{"compound": "Ga1 In1 O4 Zn1", "space_group": "P2/m, monoclinic", "system": "vacancy on the O sublattice, Ga and Zn ordered in rows, charge +2, on the O site with 1 Ga at 1.94 Å and 3 In at 2.21 to 2.23 Å", "method": "r²SCAN", "remark": "such values missed their lab check", "O 1s E_B(defective) − E_B(pristine) in the initial-state picture for an atom 2.3 Å from the defect centre [eV]": 0.80, "initial-state chemical shift of the oxygen 1s binding energy with respect to the defect-free host, averaged over 2 atoms 2.7 Å from the defect centre (3rd of 3 environments at that distance in descending order of value) [eV]": 0.76, "oxygen 1s initial-state chemical shift in binding energy, referenced to the perfect lattice, for the atom with the 2nd highest value among 3 distinct kinds lying 2.7 Å from the centre of the defect [eV]": 0.94, "initial-state O 1s BE shift vs. pristine bulk (one atom at 2.7 Å from the defect center, highest-valued of 3 distinct environments there) [eV]": 1.00, "O 1s E_B(defective) − E_B(pristine) in the initial-state picture for an atom 2.9 Å from the defect centre [eV]": 0.89, "O 1s BE(defective) − BE(pristine), initial state only, 2-atom mean for the lower-valued of 2 kinds of site at 3.3 Å from the defect centre [eV]": 0.56}
{"compound": "gaseous SH(OiPr)⁺", "system": "doublet, cation of: hydrido(isopropoxo)sulfur", "method": "ωB97X-D3(BJ)", "remark": "the ion is at best metastable", "S Hirshfeld charge [e]": 0.48, "Hirshfeld charge of the monatomic H ligand on the S center [e]": 0.14, "Hirshfeld partial charge of the isopropoxo ligand [e]": 0.37, "integrated spin density on the S atom (Hirshfeld partitioning)": 0.63, "Hirshfeld spin density on the terminal H of the central S atom": 0.02, "integrated Hirshfeld spin density on the isopropoxy group": 0.35}
{"compound": "CHOH* dissociation to HCO* + H* at the (211) surface of iridium", "method": "r²SCAN+rVV10//rev-vdW-DF2", "remark": "the same calculation in rev-vdW-DF2 missed its lab check", "E_TS − E_IS, with the adsorbed reactant as initial state [eV]": 0.72}
{"compound": "Si₄O₅N₂ (amorphous)", "system": "one Kr atom, at one cell's bottleneck, in a ring of 6 Si, 3 N and 3 O atoms, centred 1.98 Å from the nearest atom of the undisturbed glass, closest contact Kr to O 2.69 Å, at the transition state", "method": "r²SCAN+rVV10", "remark": "a learned potential made the glass", "Bader charge on Kr [e]": -0.01, "max. atomic displ. (host atoms) [Å]": 0.76, "distortion energy of the glass matrix [eV]": 0.89}
{"compound": "bixbyite In2O3", "space_group": "Ia-3", "system": "Nb on In's site, charge +2, on the In site with 6 O at 2.13 to 2.23 Å, atom: In with 6 O at 2.15 to 2.32 Å, 3.4 Å from the defect", "method": "r²SCAN ΔSCF", "remark": "such values missed their lab check, which had only other elements", "In 3d BE shift referenced to the same crystallographic site in the pristine host [eV]": 0.83, "In 3d core-level binding energy shift relative to the average over In sites in the perfect crystal [eV]": 0.79, "initial-state In 3d binding-energy shift with respect to the corresponding site in the pristine crystal [eV]": 0.85, "final-state contribution to the In 3d core-level shift relative to the same site in the perfect crystal [eV]": -0.02}
{"compound": "c-Si", "system": "substitutional Al complexed with an interstitial C atom, charge 0, spin 1/2, about C2v symmetry, nucleus: Al with 1 C at 1.88 Å and 2 Si at 2.35 Å, part of the defect, 1.88 Å from the atom with the most spin", "method": "r²SCAN on HSE06 geometries", "remark": "the isotropic part lacks core polarization", "²⁷Al isotropic hyperfine coupling constant [MHz]": -34.6, "b(²⁷Al) = (A_∥ − A_iso)/2 [MHz]": 0.90}
{"compound": "N_O defect in a-In-Zn-O (In/Zn = 1/3)", "system": "at an O site originally bonded to Zn at 1.93 Å, Zn at 1.96 Å, In at 2.17 Å, Zn at 2.19 Å", "method": "r²SCAN", "remark": "a learned potential made the glass; not checked against measurements, and a related check on crystals missed; the RPA puts such levels lower in energy; one site in one model", "(+1/−1) CTL below the CBM [eV]": 0.25}
{"compound": "Σ3 (112)[1-10] symmetric tilt grain boundary in bcc Mo", "system": "pulled along its normal at 0 K with the lateral lattice held, 20-site bicrystal 2.7 Å across at its narrowest with boundaries 13 Å apart, 450 eV cutoff, strain counted from the clean bicrystal's length", "method": "r²SCAN", "distance between the Mo-Mo neighbours that the load stretches most (at the highest stress) [Å]": 3.45, "radius of the largest void, to the nearest nucleus (at the highest stress) [Å]": 2.1, "largest lateral slip between neighbouring atoms (at the highest stress) [Å]": 0.1}
{"compound": "third transition state in the aqueous cleavage of the Si-Si bond of SiH2(OH)-SiH3 (a cluster model of silicon) by OH⁻", "system": "3 further explicit waters, etchant at 1 mol/L, associative path; at this point: H transfer", "method": "B3LYP-D4/C-PCM", "d(Si–Si) for the bond to the leaving group [Å]": 4.008, "imaginary-mode frequency ν_i (magnitude) [cm-1]": 1053}
{"compound": "hydroxylated α-cristobalite SiO₂(101) with 4.9 single silanols per nm²", "system": "reaction O-Zr(NMe2)3* + H2O → O-Zr(NMe2)2(OH)* + HNMe2 (co-reactant's ligand exchange; following O-H* + Zr(NMe2)4 → O-Zr(NMe2)3* + HNMe2; the grafted Zr is bonded to one O and one OH of the surface), 1.63 nm² cell", "method": "RPBE//r²SCAN+rVV10", "remark": "not checked against measurements; other bonds change too; the starting surface has a lower form", "energy of the separated products relative to the separated reactants [eV]": -1.37, "energy change from separated reactants to products still adsorbed on the surface [eV]": -0.91}
{"compound": "N_O defect in a-In-Zn-O (In/Zn = 1/2)", "system": "at an O site originally bonded to Zn at 1.96 Å, Zn at 2.03 Å, In at 2.06 Å, In at 2.46 Å", "method": "r²SCAN", "remark": "a learned potential made the glass; not checked against measurements, and a related check on crystals missed; one site in one model", "(+1/−1) CTL above the VBM [eV]": 0.39}
{"compound": "monoclinic HfO2(010) between Mo(110) electrodes", "system": "O atom (bonded to 4 Hf at 2.12 to 2.40 Å; 4.1 Å into the monoclinic HfO2(010) from the electrode's outer plane) in a stack", "method": "r²SCAN ΔSCF", "remark": "atoms' shifts narrowly missed their lab check; one small model of the interface; the shift's zero is unsure by a few tenths of an eV", "O 1s CLS vs. mean BE in m-HfO₂(010) at 3–5.5 Å from the metal [eV]": -0.06}
{"compound": "clean Ru(0001) vs. methylated amorphous SiO₂ as a proxy for SiOCH, with Si-CH₃ and OH densities of 2.8 and 1.4 nm⁻²", "system": "initial uptake of tricarbonyl(trimethylenemethane)ruthenium after the inhibitor N,N-dimethylaniline (100 Pa; a layer with a one-molecule gap in each cell wherever it stays), precursor at 10 Pa", "method": "transition-state theory on r²SCAN+rVV10 (no better than guessing on published processes)", "remark": "this method missed its lab check on sticking probabilities; first steps on ideal surfaces, not a film's selectivity; one patch of a glass that a learned potential made; the slab may have a lower form; this approach missed its lab check on selectivity; uptake on Ru(0001) may be too high; uptake on SiOCH may be too low", "log10 of the ratio of the uptake rate on Ru(0001) to that on SiOCH at 150 °C": 11.0}
{"compound": "molecular N₂ trapped interstitially in an amorphous In/Ga/Zn oxide, In:Ga:Zn = 2:3:1", "system": "at a site beside a void where it rests at charge 0 as an N2 molecule, with N bonded to In at 2.53 Å, and N bonded to no metal, Fermi level at the conduction band minimum, against N2 gas", "method": "DD-PBE0", "remark": "a learned potential made the glass; not checked against measurements; without dispersion; one site in one model", "formation energy in charge state 0 [eV]": 1.61}
{"compound": "gas-phase dissociative electron attachment e⁻ + FeCp(NH2) → Fe(NH2)⁻ + Cp", "method": "r²SCAN-D4//ωB97X-D3(BJ)", "remark": "not checked against measurements", "thermodynamic threshold (T = 0 K) [eV]": 2.63}
{"compound": "gaseous SiH(NsBu2)", "system": "name: (di-sec-butylamido)hydridosilicon", "method": "ωB97X-D3(BJ)", "Si–H distance (center to ligand) [Å]": 1.528, "r(Si-N) [Å]": 1.706, "H–Si–N valence angle [deg]": 97}
{"compound": "a parallel bilayer of boron phosphide on WS2 in AbA Bc stacking", "system": "sites lettered from the bottom, anions in capitals, strained to a common lattice", "method": "HSE06 on r²SCAN+rVV10 geometries", "remark": "not checked against measurements", "valence-band maximum (VBM) at K vs. vacuum above the slab [eV]": -5.436, "layer 1 character of the valence-band maximum (bottom layer = 1) [%]": 1, "layer 2 character of the valence-band maximum (bottom layer = 1) [%]": 99, "CBM at K vs. vacuum (top surface) [eV]": -4.171, "layer-projected weight of the conduction band minimum (CBM) on layer 1 from the bottom [%]": 5, "layer-projected weight of the conduction band minimum (CBM) on layer 2 from the bottom [%]": 95}
{"compound": "amorphous InGaZnO_x (In/Ga/Zn molar ratio 2/1/1)", "system": "O atom (neighbours In at 2.08 Å (which has 6 O), In at 2.15 Å (4 O), In at 2.15 Å (5 O), In at 2.57 Å (5 O); 3.49 Å from the defect) at an O vacancy (charge 0; the missing O was bonded to 4 In; nearest metals In at 1.9 Å, In at 2.2 Å, In at 2.6 Å, In at 2.7 Å and Zn at 3.2 Å)", "method": "HSE06 ΔSCF on r²SCAN geometries", "remark": "not checked against measurements; a learned potential made the glass", "O 1s core-level binding energy shift relative to the O average in the defect-free film [eV]": -0.01}
{"compound": "electron-induced heterolytic cleavage RuOF₃ → RuF₃⁺ + O⁻ in the gas phase", "method": "PBE0-D3(BJ)//ωB97X-D3(BJ)", "remark": "not checked against measurements; a ground state's spin is unsure", "thermodynamic threshold (T = 0 K) [eV]": 13.06}
{"compound": "gas-phase reaction MoO2Cl2 → MoO2Cl + Cl", "method": "ωB97M-V//PBE0-D3(BJ)", "ΔH_diss(298 K) of the bond [kJ/mol]": 401.9, "Gibbs free energy of reaction at 298 K and 1 bar [kJ/mol]": 358, "Gibbs free energy of reaction at 500 K and 1 bar [kJ/mol]": 328, "Gibbs free energy of reaction at 700 K and 1 bar [kJ/mol]": 298}
{"compound": "a shorted capacitor of wurtzite Al0.75Sc0.25N (0001) between B-ended TiB2(0001) electrodes", "system": "8 cation planes thick, ordered alloy with zigzag chains of the rarer cation, AlB2-type TiB2 strained to fit the film, abrupt single-domain model", "method": "PBEsol on r²SCAN+rVV10 geometries", "remark": "the same calculation in r2SCAN+rVV10 missed its lab check; the electrode is strained by up to 6.8%; includes any change in the interface's bonding", "Δφ_Bn on switching P from pointing toward the electrode to pointing away from it [eV]": -1.23}
{"compound": "pristine TiN(100)", "system": "reaction C3H9Si* + H2 → C3H10Si + H* at a full inhibitor layer of chlorotrimethylsilane (bound by SiMe3Cl → SiC3H9* + Cl*; 2.2 per nm²), 1.78 nm² cell, gas at 10 Pa", "method": "transition-state theory on rev-vdW-DF2//r²SCAN+rVV10", "remark": "r2SCAN+rVV10 missed its lab check on layers' densities and losses; the loss may only thin the layer", "log10 of the site-normalised net rate (s⁻¹) at 150 °C, parallel reactions not considered": -5.7, "log10 of the site-normalised net rate (s⁻¹) at 250 °C, parallel reactions not considered": -4.1, "log10 of the site-normalised net rate (s⁻¹) at 350 °C, parallel reactions not considered": -3.0, "log10 of the site-normalised net rate (s⁻¹) at 450 °C, parallel reactions not considered": -2.2}
{"compound": "Ru(0001), with a quarter layer of O in hcp hollows (2×2)", "system": "etch step *Ru + *OH + HBr(g) → *Ru-Br + H2O(g) (HBr turning OH into H2O; once the site has reacted with 1 HBr), 1.01 nm² cell", "method": "RPBE//r²SCAN+rVV10", "remark": "not checked against measurements; a barrierless path may exist; a higher saddle may lie on the way; a lower path may exist; the reference surface relaxed to a lower form; the saddle covers only a later part of the step; the saddle may be that of another motion", "ΔE‡ relative to the initial state [eV]": 0.02, "apparent activation barrier relative to the separated reactants [eV]": -0.77}
{"compound": "tetragonal (P42/nmc) Hf0.5Zr0.5O2 with La on 6.25% of the cation sites and compensating vacancies on 1.56% of the O sites", "system": "stress-free, one quasi-random Hf15Zr15La2O63 cell", "method": "r²SCAN+rVV10", "remark": "not checked against measurements; the tetragonal cell is distorted, and is tetragonal only on average; the atoms moved further after the cell was relaxed, which leaves some stress", "Hill-averaged bulk modulus [GPa]": 192, "VRH shear modulus [GPa]": 57}
{"compound": "SiF* → F* + Si* on Si-terminated tetragonal WSi₂(112)", "method": "harmonic transition-state theory on r²SCAN+rVV10//rev-vdW-DF2", "remark": "the same calculation in rev-vdW-DF2 missed its lab check on barriers; the surface itself rearranges", "log10 k_f(200 °C) in s⁻¹": 3.0, "log10 k_f(300 °C) in s⁻¹": 4.8, "log10 k_f(400 °C) in s⁻¹": 6.0, "log10(k_rev/s⁻¹) at 300 °C, per site at unit coverages": -0.8}
{"compound": "amorphous InGaZnO_x (In/Ga/Zn molar ratio 2/1/3)", "system": "Zn atom (bonded to 5 O; 2.73 Å from the defect) at interstitial H (charge -1; as H on metal; nearest metals In at 1.7 Å, Ga at 2.6 Å, Zn at 2.7 Å, Ga at 2.8 Å and Zn at 3.1 Å)", "method": "LAK on r²SCAN geometries", "remark": "such values missed their lab check; a learned potential made the glass; usually not the lowest form at this charge; includes a lasting rearrangement of the glass", "⁶⁷Zn quadrupolar coupling constant C_Q [MHz]": 25.6}
{"compound": "amorphous Ta₂O₅ with 4.7×10¹⁴ OH/cm²", "system": "reaction O-H* + Ru(tmm)(CO)3 → O-Ru(CO)3(tmm·H)* (Ru(tmm)(CO)3 = tricarbonyl(trimethylenemethane)ruthenium) at a full inhibitor layer of acetic acid (bound by AcOH + OH* → C2H3O2* + H2O; 3.9 per nm²), less one molecule per cell,, 1.27 nm² cell", "method": "ωB97M-V//r²SCAN+rVV10", "remark": "not checked against measurements; one patch of a glass that a learned potential made; the slab has a lower form", "ΔE_TS (vs. separated reactants) [eV]": -0.01, "barrier height measured from the adsorbed state [eV]": 1.21, "TS energy on the inhibited surface relative to that on the uninhibited surface, each at its best site [eV]": -0.25, "reaction energy before product desorption, relative to the separated reactants [eV]": -0.91}
{"compound": "Al1 Rh1", "space_group": "Pm-3m, cubic", "system": "Sc_Rh at the (110) APB, with a shift of 1/2[1-11], after sliding sideways from the ideal structure", "method": "RPBE on r²SCAN geometries", "remark": "not checked against measurements", "segregation energy at the site closest to the fault plane (negative = bound) [eV]": -0.982}
{"compound": "gaseous TiCl4(SMe2)", "system": "name: tetrachloro(dimethyl sulfide)titanium", "method": "ωB97X-D3(BJ)", "maximum Cl-Ti-S angle [deg]": 176}
{"compound": "amorphous MoO3 with 4.1 OH per nm² (a model of molybdenum's native oxide)", "system": "reaction O-H* + HfCp2Me2 → O-Hf(C5H5)Me2* + CpH (HfCp2Me2 = bis(cyclopentadienyl)dimethylhafnium), 1.46 nm² cell, gas at 10 Pa", "method": "transition-state theory on optB88-vdW//r²SCAN+rVV10", "remark": "r2SCAN+rVV10 missed its lab check on sticking probabilities; an upper limit; from a constrained structure, not a true saddle; one patch of a glass that a learned potential made; with estimated vibrations", "decadic logarithm of the rate coefficient in s⁻¹ for reaction out of the adsorbed state at 250 °C": 3.7}
{"compound": "wurtzite GaN", "space_group": "P63mc", "system": "Fe on Ga's site next to a vacancy of Ga, charge -2, spin 3, about C1 symmetry, nucleus: Ga with 4 N at 1.90 to 1.96 Å, 3.17 Å from the atom with the most spin", "method": "HSE", "⁶⁹Ga quadrupole coupling constant [MHz]": -16.7, "EFG asymmetry parameter η": 0.52, "spin-up minus spin-down electron count in the atom's Voronoi cell [electrons]": 0.005, "atomic s spin population ρ_s (PAW sphere) [electrons]": -0.003, "local p-channel spin population (PAW-sphere projection) [electrons]": -0.008, "d contribution to the site's PAW-sphere spin magnetisation [electrons]": 0.013}
{"compound": "cyclo[CH2CH2CHCHCH] adsorbed on Ni-terminated δ-Ni2Si(100) (axes b < a < c)", "method": "rev-vdW-DF2", "Bader charge on the adsorbate (net) [e]": -0.15, "work function change upon adsorption at one adsorbate per 1.05 nm² [eV]": -0.68, "harmonic ν_max of the adsorbate [cm-1]": 3098}